[optB88-vdW] Ba2IrGaN (P4/mmm), oxygen dopant on a nitrogen site (ON), 12.5% O (remark: doubtful: the cells may differ in a second way, such as a distortion that only some of them made, so their differences needn't come from the stated change): average DOS within approximately ±0.4 eV of the Fermi level = 0.565 states/eV per atom
[PBEsol] ScPdAuAg (I-4m2), neutral Sc-on-Au antisite, 32-atom cell: average DOS within approximately ±0.4 eV of the Fermi level = 0.439 states/eV per atom
[SevenNet-0 (machine-learned potential)] SrLiAgAlSe4 (C2): volume = 25 Å³ per atom
[SevenNet-l3i5+D3(BJ) (machine-learned potential)] anatase (TiO2), (101) facet, 10.5 Å film: E_surf = 0.8 J m⁻² [experimental value: TiO2 (anatase, I41/amd): mean surface energy = 0.7 J/m²]
[HSE06] Ni2CuAl3 (P2_1/m), neutral aluminum antisite on the nickel site (AlNi) (site 1 of 2), 24-atom cell: average DOS within approximately ±0.4 eV of the Fermi level = 0.185 states/eV per atom
[PBEsol] Cs3PtO4 (I4/mmm), N substituting for O, 1 in 16: average DOS within approximately ±0.4 eV of the Fermi level = 0.874 states/eV per atom
[LDA] Y3PO3 (P-1), neutral P vacancy, 28-atom cell (remark: doubtful): total spin magnetic moment of the cell = 0.000 μ_B, largest local spin magnetic moment μ_spin = 0.000 μ_B
[HSE12s] Pd2NiAu (R-3m), (11-20) facet, 5.5 Å film: average DOS within approximately ±0.2 eV of the Fermi level = 0.231 states/eV per atom, spin polarisation of the electronic states near the Fermi level = -14.43 %, largest local spin magnetic moment μ_spin = 1.641 μ_B
[PBEsol] K4ZnSb2 (R-3m): C33 = 34.58 GPa, C44 = 2.65 GPa, Hill-averaged Poisson ratio = 0.313, longitudinal acoustic velocity (polycrystalline average) = 2.833 km/s, transverse acoustic velocity vT in polycrystalline form = 1.479 km/s, Debye temperature ΘD from the average sound velocity = 142.2 K
[HSE06] InAl5N3P3 (P3m1), neutral vacancy on the phosphorus sublattice (VP) (next to 1 Al and 3 In), 48-atom cell: average DOS within approximately ±0.4 eV of the Fermi level = 0.070 states/eV per atom
[EV93] Zr2CoNi (P2_1/m), aluminum dopant on a cobalt site (AlCo), 12.5% Al: average DOS within approximately ±0.4 eV of the Fermi level = 0.812 states/eV per atom
[r²SCAN] ScNi5 (P6/mmm), aluminum dopant on a nickel site (AlNi) (6-fold site), 10% Al: average DOS within approximately ±0.4 eV of the Fermi level = 0.896 states/eV per atom, spin polarisation of the electronic states near the Fermi level = -27.76 %, largest local spin magnetic moment μ_spin = 0.341 μ_B
[PBEsol] Rh5Ge3, film, in (100) orientation,, about 14 Å thick, with Pt for the outermost Rh: average DOS within approximately ±0.2 eV of the Fermi level = 0.624 states/eV per atom
[PBEsol] CrPd2Au6 (C2/m) (remark: not the ground state): compression modulus = 175 GPa
[HSE06] ScMnGe (P-62m), (10-10) facet, 5.6 Å film: computed band-gap energy = 0.0 eV
[r²SCAN] Hf7TiC8 (C2/m): a-axis lattice constant = 11.29 Å, b lattice parameter = 6.517 Å, length of lattice vector c = 5.642 Å, angle β between the conventional lattice vectors a and c = 109.5 deg
[r²SCAN+D3(BJ)] Hf5Zn (P4/mmm), (110) facet, 6.7 Å film: computed band-gap energy = 0.0 eV
[r²SCAN] H2MnP2O7 (C2/c), germanium dopant on a phosphorus site (GeP), 1 in 8 (remark: doubtful): ΔE_sub = 2.7 eV
[HSEsol] CuAsF5 (C2/c), ultrathin sheet, 2 layers (remark: not the ground state): E_vac − E_CBM = 6.0 eV
[SevenNet-l3i5 (machine-learned potential)] Hf3TiO8 (Pm), zirconium dopant on a hafnium site (ZrHf) (site 3 of 3), 1 in 12: ΔE_sub = 0.5 eV
[optB88-vdW] BaZnGa (P-6m2), Li substituting for Ga, 1 in 8 (remark: doubtful: it includes the strain energy of another functional's geometry): ΔE_sub = 0.7 eV
[HSE06] Ag2CuAl2 (Imm2), (010) facet, 5.6 Å film: computed band-gap energy = 0.0 eV
[vdW-DF2] TlCdF2Cl (P4mm), neutral hydrogen interstitial (H_i), 30-atom cell, from the pure elements (remark: doubtful: it includes the strain energy of another functional's geometry): formation energy E_f = 1.9 eV
[r²SCAN+rVV10] TiCr2Te2S4 (Cm) (remark: doubtful: it includes the strain energy of another functional's geometry): ΔE_mix vs. C2/m TiCr2Te6 and C2/m TiCr2S6 = -19.01 meV atom⁻¹
[r²SCAN] Mg5TiIr6 (Immm), (001) surface, 13.0 Å film: average DOS within approximately ±0.2 eV of the Fermi level = 0.434 states/eV per atom
[rMS-RPBEl] Ti3AsSe3 (P63/m), (10-10) surface, 8.5 Å film (remark: doubtful: it includes the strain energy of another functional's geometry): E_surf = 0.9 J m⁻²
[MACE-MPA-0 (machine-learned potential)] ZrNb3C3 (R3m): softest optical mode frequency at q = 0 (negative if unstable) = 77.06 cm^-1
[r²SCAN+rVV10] TlPbBr3 (Cmcm), (110) facet, 12.4 Å film: computed band-gap energy = 3.1 eV
[HSE06] Hf5C4N (C2/m), molybdenum dopant on a hafnium site (MoHf) (site 1 of 3), 1 in 15: average DOS within approximately ±0.4 eV of the Fermi level = 0.142 states/eV per atom
[LDA (VWN)] W2HfTiSi2Ge6 (C2): average DOS within approximately ±0.4 eV of the Fermi level = 0.368 states/eV per atom
[r²SCAN-L] Al2SnSe (I-42d): computed band-gap energy = 1.2 eV
[r²SCAN+SOC] CaPtGe (P21/c), (001) surface, 7.0 Å film (remark: doubtful: it includes the strain energy of another functional's geometry): E_surf = 1.4 J m⁻²